First-principles data

[r²SCAN] Na2BiNpO6 [P2_1/c]: magnitude of the Bi quadrupole coupling constant = 52.3 MHz, highest-frequency Bi NQR line = 8.15 MHz
[r²SCAN] ZnInF3 [Pm-3m]: B/G ratio = 2.79, longitudinal wave speed cL = 4.74 km s⁻¹, vt = 2.33 km s⁻¹, average speed of sound = 2.62 km s⁻¹, Debye characteristic temperature = 324 K, amorphous limit of the lattice thermal conductivity = 0.90 W/(m·K)